First-principles data

N8 Na2 Ta1 W5 [P63/mmc, #194] / r²SCAN / shear modulus 164 GPa / elastic modulus 405 GPa
Ba1 Ge1 N2 [Cmce, #64], (010)-oriented surface, atoms: as cut / HSE06, as a correction to r2SCAN+rVV10 / ionisation energy calculated with HSE06 2.17 eV / electron affinity χ calculated with HSE06 -1.30 eV
Mg1 O6 Pd1 U1 [P312, #149] / r²SCAN / formation energy -2.22 eV atom⁻¹
Mo2 O11 Ta2 [R-3m, #166] / HSE / computed direct band gap 4.06 eV
Ge1 Hf3 [I-4, #82], (110)-oriented surface / r²SCAN / work function 3.55 eV
B4AsP3 [P-43m], (100) surface / r2SCAN+rVV10 / surface energy 2.54 J/m²
Cr4 Gd4 O20 Si1 [I41/amd, #141] / r²SCAN / crystal density 4.92 g/cm³ / energy above the lowest-energy combination of other phases -12 meV atom⁻¹ / E_coh 5.86 eV atom⁻¹
Al1 Ca1 O6 Sr1 Ta1 [Pc, #7] / r²SCAN / cell volume per atom 11.5 A^3/atom
In1 Pb1 Pd1 Pt1 [Cmcm, #63] / r²SCAN / formation energy -0.40 eV atom⁻¹
Rh5 Si3 [Pbam, #55] / r²SCAN / crystal density 9.41 g/cm³ / energy above the lowest-energy combination of other phases 42 meV atom⁻¹ / E_coh 5.93 eV atom⁻¹ / N(E_F) 0.51 per eV per atom; vs observed: density = 9.562 g/cm³ (X-ray)
scandium carbodiimide [R-3c, #167] / GW (G₀W₀@r2SCAN) / computed electronic band gap 5.58 eV
Zn2NCl [Pna21] / derived from HSE06, and from the study of self-trapping (r2SCAN, with the carrier's self-interaction removed), with any spin-orbit correction / computed energy gap, corrected for any spin-orbit coupling, minus the depth of the self-trapped hole (STH) state measured from the VBM 2.45 eV
tungsten monosulfide [R-3m, #166] / r2SCAN+D4 / cell volume per atom 17.5 A^3/atom
barium hexaboride [Pm-3m, #221] / r2SCAN+rVV10 / formation energy -0.52 eV atom⁻¹; vs observed: formation enthalpy = -79.6 kcal/mol (298 K)
N3 Sc2 Zr1 [P63/mmc, #194], dilute O impurity / r²SCAN / heat of solution of oxygen on the nitrogen sublattice -6.84 eV / E_sol(O_N) at the solubility limit -0.63 eV / misfit volume of substitutional oxygen on the nitrogen sublattice -0.8 Å^3
NdCoSi [P4/nmm] / GGA-PBEsol (remark: 4f levels left out) / computed electronic band gap 0.00 eV